Computed values

Within PET-MAD-S 1.6 (machine-learned potential), ordered Ba0.5Sr0.5Cu (space group P4/mmm, no. 123) is found to have a lowest zone-centre optic mode frequency (negative when imaginary) of 61.95 cm-1.